{"formula": "TaPt", "sg": "P4/nmm", "xc": "r2SCAN", "remark": "without LO-TO splitting", "top zone-centre optical mode [cm^-1]": 182}
{"formula": "Ca2Pd3In", "sg": "R-3m", "xc": "HSEsol", "volume [Å3/atom]": 19.8}
{"formula": "post-perovskite MgSiO3", "case": "sheared by +3.38% between the [010] and [100] axes", "xc": "r²SCAN+D3(BJ)-ATM", "calculated band-gap energy [eV]": 6.11, "experiment": "unstrained MgSiO3 (enstatite, Pbca): band gap 8.8 eV (300 K, normal-incidence specular reflectance)"}
{"formula": "ordered Hf0.2Zr0.8Se2", "sg": "P-3m1", "xc": "optB88-vdW", "electron effective mass [m_0]": 0.50}
{"formula": "w-BN", "sg": "P6_3mc", "case": "uniaxially strained by -2.4% along [11-20]", "xc": "AM05", "calculated band-gap energy [eV]": 4.84, "experiment": "unstrained BN (h-BN, P63/mmc): band gap 6.1 eV"}
{"formula": "ilmenite-type MgGeO3", "case": "uniaxial ε_[0001] = -3%, ε_⊥ = 0", "xc": "CHGNet 0.3.0+D3(BJ) (machine-learned potential)", "strain energy [meV atom⁻¹]": 5.645, "axial stress under uniaxial loading (tensile positive) [GPa]": -6.596}
{"formula": "NbPd5Zn", "sg": "P4/mmm", "xc": "PBEsol", "minimum optical phonon frequency ω_min at the Γ point (imaginary modes negative) [cm^-1]": 112.2, "ab-plane electron-phonon resistivity at 300 K [micro-ohm cm]": 6.136, "phonon-limited electrical resistivity ρ_c at 300 K [micro-ohm cm]": 12.60, "EPC constant λ": 0.087, "electronic MFP λ_e (T = 300 K) [nm]": 34.21}
{"formula": "RbLiTe", "sg": "P4/nmm", "xc": "r2SCAN", "E_form [eV/atom]": -1.27}
{"formula": "ZrVIr", "sg": "Imma", "xc": "r2SCAN", "volume [Å3/atom]": 16.4}
{"formula": "Ni5SiAs", "sg": "P4/mmm", "case": "uniaxially strained by -1% along [001]", "xc": "r2SCAN", "volume [Å3/atom]": 11.6}
{"formula": "half-Heusler HfRhAs", "sg": "F-43m", "xc": "PET-OMAD-S+D3(BJ) (machine-learned potential)", "remark": "without LO-TO splitting", "top zone-centre optical mode [cm^-1]": 214}
{"formula": "gamma''-NbNi3", "sg": "I4/mmm", "xc": "HSE06", "minimum optical phonon frequency ω_min at the Γ point (imaginary modes negative) [cm^-1]": 183.8}